When Cu2AsO4 (I41/amd) is calculated with r2SCAN (remark: metallic, and in good metals electrons carry most of the heat), the B/G is 2.95, the longitudinal acoustic velocity is 4.66 km s⁻¹, the transverse acoustic velocity is 2.25 km s⁻¹, the average acoustic velocity is 2.53 km s⁻¹, the Debye temperature θ_D is 336 K and the κ_ph,min is 1.0 W/mK.

We ran r2SCAN+rVV10 on orthorhombic C10H8N6Se2Zn (Cmce) and found that its conduction-band effective mass is 2.00 mₑ.

We ran r2SCAN+rVV10 on the 57Fe nuclear gamma resonance (NGR) spectrum of triclinic C24H22FeN4O2 (P-1) and found that its chemical isomer shift of Fe relative to metallic α-iron is 0.41 mm/s, its quadrupolar splitting for Fe is 1.94 mm/s, its principal EFG component V_zz at the Fe site is 11.6 ×10²¹ V/m² and its asymmetry parameter of the electric field gradient at Fe is 0.15.

We ran r2SCAN+rVV10 on monoclinic Cu2As2Se5 (C2/m) and found that its PDOS(E_F) of copper 3d orbitals per eV per atom of Cu is 0.32, its PDOS(E_F) of arsenic 4s orbitals per eV per atom of As is 0.008, its PDOS(E_F) of arsenic 4p orbitals per eV per atom of As is 0.063 and its PDOS(E_F) of selenium 4p orbitals per eV per atom of Se is 0.43.

When LiAsO3 (C2/c) is calculated with r2SCAN, the G is 33.4 GPa, the elastic modulus is 82.7 GPa, the lateral contraction ratio ν is 0.24, the mass per unit volume is 3.72 g/cm3, the bulk modulus of elasticity is 47.6 GPa and the elastic anisotropy index Aᵁ is 1.0. As measured, it has a density of 3.66 g/cm³ (single crystal, pycnometry).

We ran r2SCAN on monoclinic MnRhIr3 (Cm) and found that its PDOS(E_F) of manganese 3d orbitals per eV per atom of Mn is 0.44, its PDOS(E_F) of rhodium 4d orbitals per eV per atom of Rh is 0.79 and its PDOS(E_F) of iridium 5d orbitals per eV per atom of Ir is 0.89.

We ran r2SCAN on HfTiInC (P63mc) and found that its 5d orbital population per Hf atom (occupied states) is 3.0, its 3d orbital population per Ti atom (occupied states) is 2.8, its occupied Ti 3d band centre relative to E_F is -2.17 eV, its 5s orbital population per In atom (occupied states) is 1.2, its occupied In 5s band centre relative to E_F is -5.40 eV and its 5p orbital population per In atom (occupied states) is 2.3.

When C12H11CuIN3O (P-1) is calculated with r2SCAN+rVV10, the principal EFG component V_zz at the Cu site is -4.83 ×10²¹ V/m², the asymmetry parameter of the electric field gradient at Cu is 0.67, the absolute value of the nuclear quadrupole coupling constant of copper is 25.7 MHz, the highest NQR transition frequency for Cu is 13.8 MHz, the principal EFG component V_zz at the O site is -15.4 ×10²¹ V/m² and the asymmetry parameter of the electric field gradient at O is 0.01.

When orthorhombic ScCoB (Pnma) is calculated with r2SCAN, the nearest-neighbour bond length d(Co–B) is 1.98 angstrom and the nearest-neighbour bond length d(Sc–B) is 2.53 angstrom.

When tetragonal YSc2Au2 (P4/mbm) is calculated with r2SCAN, the m(Y) is 0.10 Bohr magnetons and the m(Sc) is 0.08 Bohr magnetons.

We ran r2SCAN on triclinic K4Nb2Si8O23 (P-1) and found that its average net Bader charge per K atom is 0.90 e, its average net Bader charge per Nb atom is 2.93 e, its average net Bader charge per Si atom is 3.34 e and its average net Bader charge per O atom is -1.57 e.

We ran r2SCAN+rVV10 on triclinic C16H21AlClN (P-1) and found that its 2p orbital population per C atom (occupied states) is 3.0, its C 2p-band center vs. VBM (occupied states) is -3.92 eV, its 3p orbital population per Cl atom (occupied states) is 5.6 and its Cl 3p-band center vs. VBM (occupied states) is -1.97 eV.

We ran r2SCAN on Zr2SiAsS2 (P-4m2) and found that its 4d orbital population per Zr atom (occupied states) is 3.0, its 3p orbital population per Si atom (occupied states) is 2.7, its 4s orbital population per As atom (occupied states) is 1.5, its occupied As 4s band centre relative to E_F is -12.42 eV, its 4p orbital population per As atom (occupied states) is 3.5 and its occupied As 4p band centre relative to E_F is -5.10 eV.

When monoclinic Ca3Pd4Zn2 (C2/m) is calculated with r2SCAN, the maximum ρλ over the transport axes is 22.8 ×10⁻¹⁶ Ω m².

We ran HSE06 on rhombohedral SrLaPSe (R3m) and found that its theoretical smallest valence-to-conduction band separation at the same k-point is 1.86 eV and its theoretical fundamental gap including spin–orbit effects is 1.52 eV.

When tetragonal NH4OCN (P4/nmm) is calculated with r2SCAN+SOC, the spin splitting of the valence band is 0.00 meV, the valence-band spin-splitting strength α_v is 0.00 eV Å, the magnitude of the conduction-band spin splitting is 0.00 meV and the conduction-band spin-splitting coefficient α is 0.00 eV Å.

We ran r2SCAN on La3Ni6Sb5 (Pmmn) and found that its avg. Bader vol. (La) is 21.8 Å³, its avg. Bader vol. (Ni) is 15.2 Å³ and its avg. Bader vol. (Sb) is 25.5 Å³.

When rhombohedral Li2TlBiBr6 (R-3) is calculated with r2SCAN+rVV10, the C15 is 2.6 GPa.

When triclinic Ac2UNpO8 (P-1) is calculated with HSE06, the theoretical E_g is 2.56 eV.

We ran r2SCAN on hexagonal Sc2In (P63/mmc) and found that its imaginary part of the interband dielectric function at 0.5 eV is 17, its imaginary part of the interband dielectric function at 0.75 eV is 19, its imaginary part of the interband dielectric function at 1 eV is 34, its imaginary part of the interband dielectric function at 1.25 eV is 28, its imaginary part of the interband dielectric function at 1.5 eV is 24 and its imaginary part of the interband dielectric function at 2 eV is 15.

When rhombohedral Mg6IrZn12 (R-3) is calculated with r2SCAN, the average net Bader charge per Mg atom is 1.56 e, the average net Bader charge per Ir atom is -2.55 e and the average net Bader charge per Zn atom is -0.57 e.

When monoclinic Ba8In2Si (C2/m) is calculated with r2SCAN, the average net Bader charge per Ba atom is 0.87 e, the average net Bader charge per In atom is -2.29 e and the average net Bader charge per Si atom is -2.39 e.

When tetragonal Ti4Ni4Ge7 (I4/mmm) is calculated with r2SCAN, the L* value is 74, the a* coordinate in CIELAB color space is 2, the b* (CIELAB color) is 1 and the colour coordinate C* (CIELAB) is 2.

We ran r2SCAN on CrMn2Fe (P4/mmm) and found that its m(Cr) is -2.79 Bohr magnetons, its m(Mn) is 3.20 Bohr magnetons and its m(Fe) is 0.74 Bohr magnetons.